Calculated properties

Formula, Symmetry, System, Functional, Remark, Result
InNbO3, R-3, -, DFT-r2SCAN, doubtful: it includes the strain energy of another functional's geometry, E_f -2.3 eV/atom
FeAlGe(0 0 1) surface, P4/nmm, 16.4 Å thin film, AM05, -, electronic DOS in a window of about ±0.2 eV centered on the Fermi energy 0.560 states/eV per atom
InSbSe3, -, two-dimensional structure, DFT (LDA), -, conduction band minimum below the vacuum level 5.1 eV
Mg7Sn, I4/mmm, "In_Sn, 1 in every 9 substituted", SevenNet-0 (machine-learned potential), -, ΔE_sub 0.1 eV